Calculated properties

Crystal  Space group  Case  Theory  Result
orthorhombic Cu$_2$GeS$_2$Se  Imm2, #44  +1% biaxial strain in the (001) plane  MACE-MPA-0 (machine-learned potential)  lowest optical phonon at the zone centre (negative if imaginary) 65.47 cm⁻¹
cubic NbVW$_2$  Fm$\bar{3}$m, #225  -  DFT (LDA)  lowest optical phonon at the zone centre (negative if imaginary) 158.8 cm⁻¹
rhombohedral ZnIn$_2$TiO$_6$  R3, #146  -1.5% uniaxial strain along [0001]  DFT-PBEsol  lowest optical phonon at the zone centre (negative if imaginary) 106.1 cm⁻¹; mean electronic relative permittivity 5.489; long-wavelength refractive index (mean over directions) 2.343; birefringence (extraordinary less ordinary index) -0.146
orthorhombic IrOI$_2$  Immm, #71  -  optB88-vdW  lowest optical phonon at the zone centre (negative if imaginary) 45.06 cm⁻¹
tetragonal tungsten oxide tetrafluoride (WOF$_4$)  I4, #79  -  vdW-DF-cx  lowest optical phonon at the zone centre (negative if imaginary) 115.0 cm⁻¹
orthorhombic Mo$_3$B$_4$  Immm, #71  -  DFT-PBEsol  lowest optical phonon at the zone centre (negative if imaginary) 103.1 cm⁻¹
B33 NiTi  Cmcm, #63  -1.5% biaxial strain in the (001) plane, other dimensions held  MACE-MPA-0 (machine-learned potential)  lowest optical phonon at the zone centre (negative if imaginary) 135.4 cm⁻¹
trigonal PbSi$_4$C$_5$  P3m1, #156  -  DFT-PBEsol  lowest optical phonon at the zone centre (negative if imaginary) 78.33 cm⁻¹
Pd6Au2CdAg3  I4mm  -  SevenNet-0 (machine-learned potential)  lowest optical phonon at the zone centre (negative if imaginary) 52.07 cm⁻¹
Mg3Te2S  Cc  at 1.5 GPa  DFT (r2SCAN)  lowest optical phonon at the zone centre (negative if imaginary) 44.26 cm⁻¹; mean electronic relative permittivity 4.722; long-wavelength refractive index (mean over directions) 2.173
tetragonal La$_4$Al$_2$O  I4/mmm, #139  -  DFT-PBEsol  lowest optical phonon at the zone centre (negative if imaginary) 55.39 cm⁻¹; resistivity from phonons at 300 K (in the basal plane) 150.0 μΩ cm; resistivity from phonons at 300 K (along c) 97.44 μΩ cm; electron-phonon coupling constant λ 0.919; electrons' mean free path at 300 K 1.683 nm
NiAs-type titanium(II) selenide  -  +1% biaxial strain in the (11-20) plane  HISS  lowest optical phonon at the zone centre (negative if imaginary) 176.1 cm⁻¹
CoPt2Pd2  I4mm  on the lattice of CoPt2Ni2  SevenNet-l3i5 (machine-learned potential)  lowest optical phonon at the zone centre (negative if imaginary) 87.50 cm⁻¹
tetragonal K$_2$Li$_2$SeTe  P4mm, #99  -  r2SCAN+D3(BJ)  lowest optical phonon at the zone centre (negative if imaginary) 81.75 cm⁻¹; mean electronic relative permittivity 3.955; long-wavelength refractive index (mean over directions) 1.989; birefringence (extraordinary less ordinary index) -0.053
CaCdSi  P63/mmc  -  PET-OMat-S (machine-learned potential)  lowest optical phonon at the zone centre (negative if imaginary) -90.38 cm⁻¹
ilmenite cadmium metastannate  -  +1.5% uniaxial strain along [11-20]  DFT-PBEsol  lowest optical phonon at the zone centre (negative if imaginary) 101.8 cm⁻¹